Simulation summary

## Cu3Sn (space group I4/mmm), Au substitutional on Cu (site 2 of 2), sublattice concentration 1/24
GGA-PBEsol results
mean density of states in a window of roughly ±0.4 eV centred on EF: 0.282 states/eV per atom